{"compound": "LuMgF5", "space_group": "C2/c", "method": "r2SCAN meta-GGA", "total (electronic + ionic) dielectric constant": 6.8}
{"compound": "O4TiZr", "space_group": "P2/c", "method": "r2SCAN meta-GGA", "total (electronic + ionic) dielectric constant": 28.6, "experiment": "O4TiZr (Pbcn): static permittivity 43.1 (ceramic, cation-disordered, at 8.25 GHz)"}
{"compound": "BeF4Li2", "space_group": "Cmcm", "method": "r2SCAN+rVV10", "total (electronic + ionic) dielectric constant": 7.6}
{"compound": "CaF6Si", "space_group": "R-3", "method": "r2SCAN meta-GGA", "total (electronic + ionic) dielectric constant": 4.6}
{"compound": "AgO4Re", "space_group": "I4_1/a", "method": "r2SCAN meta-GGA", "total (electronic + ionic) dielectric constant": 8.2}
{"compound": "NaNdO6Ti2", "space_group": "Pmn2_1", "method": "r2SCAN meta-GGA", "total (electronic + ionic) dielectric constant": 137.1, "experiment": "Nd0.5Na0.5TiO3 (alloy, perovskite, Pnma): static permittivity 98 (ceramic, at microwave frequency)"}
{"compound": "BaPtSe6", "space_group": "R-3", "method": "r2SCAN+rVV10", "total (electronic + ionic) dielectric constant": 15.8}
{"compound": "Bi2O6SrTe", "space_group": "Cmc2_1", "method": "r2SCAN meta-GGA", "total (electronic + ionic) dielectric constant": 21.0}
{"compound": "Mg3O6Te", "space_group": "R-3", "method": "HSE06 hybrid DFT", "total (electronic + ionic) dielectric constant": 8.8}
{"compound": "LuS2Tl", "space_group": "R-3m", "method": "r2SCAN meta-GGA", "total (electronic + ionic) dielectric constant": 24.3}
{"compound": "O4SnTi", "space_group": "Pnc2", "method": "r2SCAN meta-GGA", "total (electronic + ionic) dielectric constant": 20.8}
{"compound": "Li2O6TiW", "space_group": "R3", "method": "r2SCAN meta-GGA", "total (electronic + ionic) dielectric constant": 21.3}